DFT results

According to PBE+D3(BJ), 3R-NbSe2 (-1.5% biaxial strain in the (0001) plane) has a strain perpendicular to the (0001) plane of 0.540 %.
At the DFT (PBEsol) level, trigonal WMoN2 (P-3m1, no. 164) (+2% biaxial strain in the (0001) plane) shows a strain perpendicular to the (0001) plane of -1.221 %.
According to rev-vdW-DF2, rhombohedral In4C2Sn (R3m, no. 160) (+1.5% biaxial strain in the (0001) plane) has a strain perpendicular to the (0001) plane of -1.058 %.
At the DFT (PBEsol) level, rhombohedral Sc2InAlN4 (R-3m, no. 166) (+1.2% biaxial strain in the (0001) plane) shows a strain perpendicular to the (0001) plane of -0.582 %.
At the r2SCAN meta-GGA level, Co3Ni4Cu3 (P3m1) (+2% biaxial strain in the (0001) plane) shows a strain perpendicular to the (0001) plane of -1.199 %.
According to DFT (PBEsol), rhombohedral Sn3SiO8 (R-3, no. 148) (+0.8% biaxial strain in the (0001) plane) has a strain perpendicular to the (0001) plane of -0.411 %.
At the DFT-LDA level, rhombohedral Sn4S5Se3 (R3m, no. 160) (-0.8% biaxial strain in the (0001) plane) shows a strain perpendicular to the (0001) plane of 0.357 %.
At the PBE+D3(BJ) level, WMoSe4 (P-6m2) (-1.2% biaxial strain in the (0001) plane) shows a strain perpendicular to the (0001) plane of 0.498 %.
At the DFT (PBEsol) level, rhombohedral TiBi2AlO6 (R-3, no. 148) (+2.4% biaxial strain in the (0001) plane) shows a strain perpendicular to the (0001) plane of -1.819 %.
According to DFT (PBEsol), 312 MAX phase Ti3C2Ge (+0.8% biaxial strain in the (0001) plane) has a strain perpendicular to the (0001) plane of -0.462 %.
At the rev-vdW-DF2 level, trigonal ScGe2SbTe5 (P3m1, no. 156) (-3% biaxial strain in the (0001) plane) shows a strain perpendicular to the (0001) plane of 2.422 %.
At the DFT (PBE) level, InGaAl3N5 (R3m) (-1% biaxial strain in the (0001) plane) shows a strain perpendicular to the (0001) plane of 0.410 %.